ωB97X-D3(BJ) gives an intermediate of the gas-phase protolysis Ru(CH2CHCH2)2(cod) + HI → Ru(CH2CHCH2)(cod)I + CH3CHCH2 (singlet, whose only reacting bonds are the old Ru-C and the new H-C; cod: 1,5-cyclooctadiene) an entropy at 298 K and 1 bar relative to the separated reactants of -131.9 J/(mol K), a Ru-H distance (additional bond between the two reactants) of 1.91 Å, a Ru-H Mayer bond order (additional bond between the two reactants) of 0.25 and a total Hirshfeld charge on the first reactant's atoms of 0.64 e.